Computed values

| compound | space group | case | method | remark | result | observed |
|---|---|---|---|---|---|---|
| CuAl₂ (copper dialuminide) | P3̄m1 | in the NiAl₂ lattice | GGA-PBE | - | average DOS within approximately ±0.2 eV of the Fermi level 0.257 states/eV per atom; ⟨vF⟩ 9.387 10⁵ m/s | - |
| BaCu | P63/mmc | - | PBE+SOC | - | average DOS within approximately ±0.2 eV of the Fermi level 0.661 states/eV per atom | - |
| Ge₂SbGaTe₅ | P3m1 | (0001) biaxial strain, ε = +1.6% | DFT-LDA | doubtful | average DOS within approximately ±0.2 eV of the Fermi level 0.256 states/eV per atom | - |
| ThAu | Cmcm | under biaxial strain of +3% in the (001) plane, other dimensions fixed | r²SCAN+D4 | - | average DOS within approximately ±0.2 eV of the Fermi level 1.114 states/eV per atom; ⟨vF⟩ 3.191 10⁵ m/s | - |
| CrB-type strontium monosilicide | Cmcm | - | GGA-PBEsol | - | average DOS within approximately ±0.2 eV of the Fermi level 0.363 states/eV per atom | - |
| ordered Zr₀.₂Ti₀.₈N | I4/m | - | revPBE | - | average DOS within approximately ±0.2 eV of the Fermi level 0.424 states/eV per atom | - |
| rock-salt HfN | Fm-3m | -1.5% biaxial strain in the (001) plane, other dimensions held | LDA+SOC | - | average DOS within approximately ±0.2 eV of the Fermi level 0.289 states/eV per atom; ⟨vF⟩ 11.05 10⁵ m/s | - |
| Zr4CdAlC2 | P-6m2 | +1.5% biaxial strain in the (0001) plane | GGA-PBE | - | average DOS within approximately ±0.2 eV of the Fermi level 0.600 states/eV per atom; E_strain 6.239 meV/atom; average in-plane normal stress (+ tensile, − compressive) 3.993 GPa | - |
| Co₂NiSn₂S₂ | C2/m | - | GGA-PBEsol | - | average DOS within approximately ±0.2 eV of the Fermi level 0.759 states/eV per atom | - |
| WC-type niobium mononitride | - | - | GGA-PBE | - | average DOS within approximately ±0.2 eV of the Fermi level 0.114 states/eV per atom; energy difference ΔE vs. the rock salt (B1) structure -175.1 meV/atom | - |
| Mn₂PdZn | P4/mmm | (001) biaxial strain, ε = +1.2% | GGA-PBE | not the ground state | average DOS within approximately ±0.2 eV of the Fermi level 0.617 states/eV per atom; ⟨vF⟩ 4.522 10⁵ m/s; spin polarisation of the electronic states near the Fermi level -39.25 %; highest spin moment of any atom 3.662 Bohr magnetons; E_strain 0.862 meV/atom; average in-plane normal stress (+ tensile, − compressive) 0.993 GPa | - |
| Ba₂Zr₂N₃F₃ | P4mm | (001) biaxial strain, ε = -0.5% | GGA-PBE | doubtful: the k-mesh, or the interpolation on it, may be too coarse | average DOS within approximately ±0.2 eV of the Fermi level 0.136 states/eV per atom | - |
| HfWCN | R3m | pressure: 10 GPa | r²SCAN | - | average DOS within approximately ±0.2 eV of the Fermi level 0.286 states/eV per atom; ⟨vF⟩ 6.807 10⁵ m/s | - |
| Li₄NiHg₂Sn | R3m | - | DFT-LDA | - | average DOS within approximately ±0.2 eV of the Fermi level 0.336 states/eV per atom | - |
| Pd₃Fe | C2/m | in the Ni₃Fe lattice | GGA-PBEsol | - | average DOS within approximately ±0.2 eV of the Fermi level 1.011 states/eV per atom; ⟨vF⟩ 3.630 10⁵ m/s; spin polarisation of the electronic states near the Fermi level -1.78 %; highest spin moment of any atom 2.463 Bohr magnetons | unstrained Pd3Fe (Cu3Au type, Pm-3m): ordered moment 2.73 μB (for Fe, 300 K, neutron diffraction and magnetization) |
| RuCoNiSi₆ | P3m1 | (0001) biaxial strain, ε = +3% | r²SCAN | - | average DOS within approximately ±0.2 eV of the Fermi level 0.351 states/eV per atom | - |